DFT results

According to r2SCAN+rVV10, one triplet O2 molecule in amorphous ZrSiO4 (remark: not checked against measurements; a learned potential made the glass; the search can miss sites where the gas takes an electron or reacts; in some cells a lower path may be missing) has an energy barrier for permeation from the gas phase to the highest saddle point on the most favourable path through the glass, median across 5 simulation cells of 1.98 eV, a permeation activation energy E_P including zero-point energy (highest point of the easiest path across the glass, gas-phase reference, 5-cell median) of 2.04 eV, an activation energy for diffusion, from the most stable site to the top of the easiest path through the glass (median of 5 cells) of 1.91 eV and a diffusion barrier including zero-point energy, from the lowest-energy site to the top of the easiest path through the glass (median over 5 cells) of 1.91 eV.

According to rev-vdW-DF2 on r2SCAN+rVV10 geometries, one triplet O2 molecule in amorphous GeS2 (remark: not checked against measurements; a learned potential made the glass; the search can miss sites where the gas takes an electron or reacts; in some cells one of the path's saddles is unconfirmed, so the barrier may be too low, or the top is approximate, as no saddle converged) has an energy barrier for permeation from the gas phase to the highest saddle point on the most favourable path through the glass, median across 5 simulation cells of 0.36 eV and an activation energy for diffusion, from the most stable site to the top of the easiest path through the glass (median of 5 cells) of 0.50 eV.

At the rev-vdW-DF2 on r2SCAN+rVV10 geometries level, one Cl2 molecule in amorphous SiO2 of ordinary density, built by bond switching (remark: not checked against measurements; the glass is a bond-switching model) shows an energy barrier for permeation from the gas phase to the highest saddle point on the most favourable path through the glass, median across 5 simulation cells of 1.61 eV and an activation energy for diffusion, from the most stable site to the top of the easiest path through the glass (median of 5 cells) of 1.91 eV.

According to rev-vdW-DF2 on r2SCAN+rVV10 geometries, one Ar atom in glassy MgSiO₃ (remark: not checked against measurements; a learned potential made the glass; in some cells a lower path may be missing, or one of the path's saddles is unconfirmed, so the barrier may be too low) has an energy barrier for permeation from the gas phase to the highest saddle point on the most favourable path through the glass, median across 5 simulation cells of 3.56 eV and an activation energy for diffusion, from the most stable site to the top of the easiest path through the glass (median of 5 cells) of 2.84 eV.

At the r2SCAN+rVV10 level, one NO molecule in Si₂₈B₂₄N₅₄C₈H₁₀ model of amorphous SiBCN with 8 at.% hydrogen (at one cell's bottleneck, in a ring of 5 Si, 2 B and 7 N atoms, centred 1.27 Å from the nearest atom of the undisturbed glass, closest contact N to H 2.08 Å) (remark: not checked against measurements; the glass is a bond-switching model; the search can miss sites where the gas takes an electron or reacts; for the intact gas, which may also react with the glass) shows a permeation activation energy E_P (maximum along the most favorable pathway through the glass, measured from the free gas) of 0.73 eV and a permeation-barrier zero-point correction ΔE_ZPE of 0.05 eV.

According to r2SCAN on r2SCAN+rVV10 geometries, one Ar atom in glassy Zr₂Al₂O₇ (at one cell's bottleneck, in a ring of 4 Al, 1 Zr and 5 O atoms, centred 2.17 Å from the nearest atom of the undisturbed glass, closest contact Ar to O 2.39 Å) (remark: not checked against measurements; a learned potential made the glass; bonds of the glass change; a lower path may be missing) has a permeation activation energy E_P (maximum along the most favorable pathway through the glass, measured from the free gas) of 5.56 eV and an activation energy for diffusion, from the most stable site to the top of the easiest path through the glass of 4.16 eV.

According to rev-vdW-DF2 on r2SCAN+rVV10 geometries, one He atom in SiN:H (Si-rich, amorphous, H content 13 at.%, model Si₅₂N₅₆H₁₆) (at one cell's bottleneck, in a ring of 6 Si and 6 N atoms, centred 1.89 Å from the nearest atom of the undisturbed glass, closest contact He to N 2.14 Å) (remark: not checked against measurements; the glass is a bond-switching model) has a permeation activation energy E_P (maximum along the most favorable pathway through the glass, measured from the free gas) of 1.30 eV and an activation energy for diffusion, from the most stable site to the top of the easiest path through the glass of 1.24 eV.

According to r2SCAN+rVV10, one HF molecule in glassy GeSe₂ (at one cell's bottleneck, in a ring of 10 Ge and 10 Se atoms, centred 2.55 Å from the nearest atom of the undisturbed glass, closest contact H to Se 2.11 Å) (remark: not checked against measurements; a learned potential made the glass) has a permeation activation energy E_P (maximum along the most favorable pathway through the glass, measured from the free gas) of -0.01 eV, an activation energy for diffusion, from the most stable site to the top of the easiest path through the glass of 0.44 eV and a permeation-barrier zero-point correction ΔE_ZPE of 0.05 eV.